r2SCAN+rVV10 gives MoCrS4 (P-6m2) an E_f of -0.9 eV atom⁻¹.